{"compound": "La6Ni3Sn14", "space_group": "Pmm2, #25", "method": "r²SCAN", "D(E_F) with spin-orbit interaction [per eV per atom]": 0.38}
{"compound": "IrAu2Zn6", "space_group": "C2/m, #12", "method": "r²SCAN", "D(E_F) with spin-orbit interaction [per eV per atom]": 0.25}
{"compound": "EuBi2", "space_group": "I41/amd", "method": "r²SCAN+rVV10", "D(E_F) with spin-orbit interaction [per eV per atom]": 0.50}
{"compound": "In4SbTe3", "space_group": "I4/mmm, #139", "method": "r²SCAN+rVV10", "D(E_F) with spin-orbit interaction [per eV per atom]": 0.34}
{"compound": "NiFeTe3", "space_group": "P-6c2, #188", "method": "r²SCAN", "D(E_F) with spin-orbit interaction [per eV per atom]": 0.64}
{"compound": "Sr2Ir3InSn4", "space_group": "P-4m2, #115", "method": "r²SCAN", "D(E_F) with spin-orbit interaction [per eV per atom]": 0.59}
{"compound": "LaAuZn", "space_group": "P-6m2, #187", "method": "r²SCAN", "D(E_F) with spin-orbit interaction [per eV per atom]": 0.73}
{"compound": "Sr2EuPtO6", "space_group": "P2_1/c, #14", "method": "r²SCAN", "D(E_F) with spin-orbit interaction [per eV per atom]": 0.57}
{"compound": "Ba2Pt3RuO12", "space_group": "R-3m", "method": "r²SCAN", "D(E_F) with spin-orbit interaction [per eV per atom]": 0.35}
{"compound": "Hf2AuSb3", "space_group": "P-4m2", "method": "r²SCAN", "D(E_F) with spin-orbit interaction [per eV per atom]": 0.51}
{"compound": "NiRhPtSn", "space_group": "F-43m, #216", "method": "r²SCAN", "D(E_F) with spin-orbit interaction [per eV per atom]": 0.80}
{"compound": "SrMg2PtGa", "space_group": "I4mm, #107", "method": "r²SCAN", "D(E_F) with spin-orbit interaction [per eV per atom]": 0.49}
{"compound": "ScMg2Au2", "space_group": "Pmmn, #59", "method": "r²SCAN", "D(E_F) with spin-orbit interaction [per eV per atom]": 0.68}
{"compound": "Hf4WZn3", "space_group": "P4/mmm, #123", "method": "r²SCAN", "D(E_F) with spin-orbit interaction [per eV per atom]": 0.46, "cohesive energy with SOC [eV/atom]": 4.69}
{"compound": "BaPdPtIn5", "space_group": "Imm2, #44", "method": "r²SCAN", "D(E_F) with spin-orbit interaction [per eV per atom]": 0.28}
{"compound": "YScAu", "space_group": "Pnma, #62", "method": "r²SCAN", "D(E_F) with spin-orbit interaction [per eV per atom]": 0.56}
{"compound": "Y2RhPt", "space_group": "Pmc2_1, #26", "method": "r²SCAN", "D(E_F) with spin-orbit interaction [per eV per atom]": 0.50, "cohesive energy with SOC [eV/atom]": 5.71}
{"compound": "CuAu5Si", "space_group": "P4/mmm, #123", "method": "r²SCAN", "D(E_F) with spin-orbit interaction [per eV per atom]": 0.34}
{"compound": "La8SnAs5", "space_group": "I-4, #82", "method": "r²SCAN+rVV10", "D(E_F) with spin-orbit interaction [per eV per atom]": 0.82}
{"compound": "Hf3FeRu2", "space_group": "P4/mmm, #123", "method": "r²SCAN", "D(E_F) with spin-orbit interaction [per eV per atom]": 0.24, "cohesive energy with SOC [eV/atom]": 6.44}
{"compound": "Pt2CuSi4", "space_group": "Cc, #9", "method": "r²SCAN", "D(E_F) with spin-orbit interaction [per eV per atom]": 0.22, "cohesive energy with SOC [eV/atom]": 4.99}
{"compound": "La2NiSb2", "space_group": "P63/mmc", "method": "r²SCAN+rVV10", "D(E_F) with spin-orbit interaction [per eV per atom]": 0.16}
{"compound": "K3SrNp2O9", "space_group": "P-3m1, #164", "method": "r²SCAN", "D(E_F) with spin-orbit interaction [per eV per atom]": 0.74}
{"compound": "Mg5AuIn4", "space_group": "P4/mmm", "method": "r²SCAN", "D(E_F) with spin-orbit interaction [per eV per atom]": 0.38}